Simulation summary

## complex of F with a Ge dangling bond (three Ge neighbors) in the vicinity of the Ge(001)/HfO2 interface, 0.6 Å from the bottom HfO2/Ge(001) interface (interface 2), on the Ge side
HSE06 hybrid DFT results
remark: one site in one model; the site was built around H, so may be tight; a lower structure may be missing; the passivant also bonds to other atoms; not checked against measurements
E_bind (E_F at Ge VBM, relative to interstitial F at 7.1 Å depth in Ge, positive = bound): 2.43 eV
energy released on capture of an interstitial F atom from 7.1 Å inside the Ge with the Fermi level midway between the VBM and CBM of Ge: 1.89 eV
E_bind w.r.t. interstitial F lying 7.1 Å into the Ge (ε_F = E_CBM of Ge, positive if exothermic): 1.22 eV